DFT results

LuTaO₄ (P4̄m2), P = 4.5 GPa by DFT (PBEsol) -> length of lattice vector a 3.508 Å, c 5.171 Å, density ρ 10.96 g/cm³, mean nearest-neighbour distance 2.065 Å, avg. NN distance at the Lu site (4 neighbors) 2.119 Å; vs experiment: LuTaO4 (phase not stated) at ambient pressure: density 9.75 g/cm³